DFT results

crystal & case & method & remark & result \\
\hline
initially bare Si0.5Ge0.5(100), with buckled dimers (p(2×2)), after adsorbing 9.8 Br per nm² & surface area of 1.23 nm² per cell & r²SCAN+rVV10 & a rebuilt layer, which a real surface needn't reach; one random arrangement of the alloy & Q_Bader (mean) of added Br bound to 1 Si -0.68 e; d_Br-Si (avg.), added Br bound to 1 Si 2.220 Å \\
Cl-substituted a-HfO2, 5.0 of the initial 6.7 OH per nm² exchanged for Cl & surface area of 1.20 nm² per cell & r²SCAN+rVV10 & a rebuilt layer, which a real surface needn't reach; one patch of a glass that a learned potential made & Q_Bader (mean) of added Cl bound to 2 Hf -0.68 e; d_Cl-Hf (avg.), added Cl bound to 2 Hf 2.608 Å \\
InP(110) slab with 8.2 HCl per nm² adsorbed on its originally bare surface & surface area of 1.47 nm² per cell & r²SCAN+rVV10 & a rebuilt layer, which a real surface needn't reach & Q_Bader (mean) of added H bound to 1 P -0.46 e; d_H-P (avg.), added H bound to 1 P 1.412 Å \\
a rearranged form of fluorinated β-Ga2O3(010), with terminal F and bridging F, after adsorbing 2.9 HF per nm² & 1.37 nm² cell & r²SCAN+rVV10 & a rebuilt layer, which a real surface needn't reach & Q_Bader (mean) of added H bound to 1 O 0.66 e; d_H-O (avg.), added H bound to 1 O 0.999 Å \\
rearranged OH-terminated amorphous SiO2 after adsorption of 0.7 HCl/nm² & surface area of 1.45 nm² per cell & r²SCAN+rVV10 & one patch of a glass that a learned potential made & Q_Bader (mean) of added Cl bound to 1 H -0.42 e; d_Cl-H (avg.), added Cl bound to 1 H 1.317 Å \\
AlN(10-10), with one OH on each top Al and one H on each top N, after adsorbing 2.2 HCl per nm² & 0.93 nm² cell & r²SCAN+rVV10 & a rebuilt layer, which a real surface needn't reach; the starting surface has a lower form & Q_Bader (mean) of added H bound to 1 N 0.43 e; d_H-N (avg.), added H bound to 1 N 1.030 Å \\
HCl-covered Ge(100), 6.3 molecules/nm² adsorbed on the clean p(2×2) buckled-dimer reconstruction & surface area of 1.28 nm² per cell & r²SCAN+rVV10 & a rebuilt layer, which a real surface needn't reach & Q_Bader (mean) of added Cl bound to 1 Ge -0.54 e; d_Cl-Ge (avg.), added Cl bound to 1 Ge 2.169 Å \\
Al(100) + 0.8 O/nm² (adsorbed on the bare surface) & surface area of 1.27 nm² per cell & r²SCAN+rVV10 & a rebuilt layer, which a real surface needn't reach & Q_Bader (mean) of added O bound to 3 Al -1.83 e; d_O-Al (avg.), added O bound to 3 Al 1.854 Å \\
initially bare Ir(100), after adsorbing 27.2 H per nm² & 1.18 nm² cell & r²SCAN+rVV10 & - & Q_Bader (mean) of added H bound to 2 Ir -0.06 e; d_H-Ir (avg.), added H bound to 2 Ir 1.745 Å \\
4H-SiC(0001), with one H on each top Si atom, after adsorbing 6.1 HCl per nm² & 0.98 nm² cell & r²SCAN+rVV10 & a rebuilt layer, which a real surface needn't reach; on the hexagonally stacked one of this polytype's two terraces & Q_Bader (mean) of added Cl bound to 1 Si -0.78 e; d_Cl-Si (avg.), added Cl bound to 1 Si 2.058 Å \\
initially bare Cu(110), after adsorbing 2.8 Cl per nm² & 0.72 nm² cell & r²SCAN+rVV10 & - & Q_Bader (mean) of added Cl bound to 2 Cu -0.54 e; d_Cl-Cu (avg.), added Cl bound to 2 Cu 2.228 Å \\
originally adsorbate-free (101) facet of anatase TiO2 after an uptake of 7.8 HF per nm² & surface area of 1.16 nm² per cell & r²SCAN+rVV10 & a rebuilt layer, which a real surface needn't reach & Q_Bader (mean) of added F bound to 1 Ti -0.67 e; d_F-Ti (avg.), added F bound to 1 Ti 1.828 Å \\
Si(100)-(2×1) with mixed OH/H termination (one OH and one H on every dimer, all OH on a common side of the row) in which 2.5 OH/nm² have been swapped for Cl & surface area of 1.18 nm² per cell & r²SCAN+rVV10 & - & Q_Bader (mean) of added Cl bound to 1 Si -0.78 e; d_Cl-Si (avg.), added Cl bound to 1 Si 2.080 Å \\
Si3N4(10-10) (β phase, clean surface + 3.0 adsorbed HCl per nm²) & surface area of 1.32 nm² per cell & r²SCAN+rVV10 & a rebuilt layer, which a real surface needn't reach & Q_Bader (mean) of added H bound to 1 N 0.44 e; d_H-N (avg.), added H bound to 1 N 1.016 Å \\
hydroxylated monoclinic ZrO2(-111), with 4.5 bridging OH per nm², after replacing 3.0 OH per nm² by Cl & 1.33 nm² cell & r²SCAN+rVV10 & - & Q_Bader (mean) of added Cl bound to 1 Zr -0.73 e; d_Cl-Zr (avg.), added Cl bound to 1 Zr 2.598 Å \\
fluorinated rutile SnO2(110) (4.7 terminal F/nm², 4.7 bridging F/nm²) after replacement of 0.8 O/nm² with 2 F each & surface area of 1.29 nm² per cell & r²SCAN+rVV10 & a rebuilt layer, which a real surface needn't reach; sensitive to the slab's thickness & Q_Bader (mean) of added F bound to 1 Sn -0.66 e; d_F-Sn (avg.), added F bound to 1 Sn 1.873 Å \\
monolayer MoS2, after adsorbing 2.9 O per nm² & 1.40 nm² cell & r²SCAN+rVV10 & this coverage is unstable against its neighbours, or a lower structure was missed & Q_Bader (mean) of added O bound to 1 S -1.20 e; d_O-S (avg.), added O bound to 1 S 1.469 Å \\
Rh(111) + 1.3 H/nm² (adsorbed on the bare surface) & surface area of 0.75 nm² per cell & r²SCAN+rVV10 & its electronic state is in doubt; r2SCAN+rVV10's magnetism here may be an artefact & Bader charge averaged over added hydrogen atoms that occupy fcc hollow sites and bind 3 Rh each -0.19 e; average bond distance r(H–Rh) at the fcc adsorption site (added H coordinated by 3 Rh) 1.846 Å \\
a rearranged form of hydroxylated hexagonal La2O3(0001), with OH, after adsorbing 5.0 HCl per nm² & 1.20 nm² cell & r²SCAN+rVV10 & a rebuilt layer, which a real surface needn't reach & Q_Bader (mean) of added H bound to 1 O 0.58 e; d_H-O (avg.), added H bound to 1 O 0.980 Å \\
Br-substituted a-InGaZnO4 (initially bare, 3.4 O nm⁻² replaced, 2 Br for each) & surface area of 1.16 nm² per cell & r²SCAN+rVV10 & a rebuilt layer, which a real surface needn't reach; one patch of a glass that a learned potential made & Q_Bader (mean) of added Br bound to 1 Ga -0.51 e; d_Br-Ga (avg.), added Br bound to 1 Ga 2.278 Å \\
I-covered RuAl(110) at a coverage of 12.0 I atoms/nm², starting from the clean surface & surface area of 1.00 nm² per cell & r²SCAN+rVV10 & a rebuilt layer, which a real surface needn't reach; r2SCAN+rVV10's magnetism here may be an artefact & Q_Bader (mean) of added I bound to 2 Ru -0.23 e; d_I-Ru (avg.), added I bound to 2 Ru 2.720 Å \\
hydroxylated (0001) surface of α-Al2O3, carrying 15.3 bridging OH per nm², with 5.8 HCl per nm² adsorbed & surface area of 1.37 nm² per cell & r²SCAN+rVV10 & - & mean Bader charge (added Cl held by hydrogen bonds alone) -0.66 e \\
GaN(0001), with OH on three in four of the top Ga atoms and H2O on the rest, after adsorbing 1.9 HCl per nm² & 1.05 nm² cell & r²SCAN+rVV10 & a rebuilt layer, which a real surface needn't reach; the polar slab has an unscreened field; the starting surface has a lower form & Q_Bader (mean) of added Cl bound to 1 Ga -0.62 e; d_Cl-Ga (avg.), added Cl bound to 1 Ga 2.175 Å \\
initially clean wurtzite ZnO(10-10) surface after adsorption of 8.9 H atoms per nm² & surface area of 1.34 nm² per cell & r²SCAN+rVV10 & - & Q_Bader (mean) of added H bound to 1 Zn -0.39 e; d_H-Zn (avg.), added H bound to 1 Zn 1.552 Å \\